Calculations on ScMn2Pd8 [C2/m] with DFT-r2SCAN yield a volume of 15.2 Å³/atom.
With DFT-r2SCAN, we obtain for tetragonal BiAl2Sr5 [I4/mcm] a volume of 37.4 Å³/atom.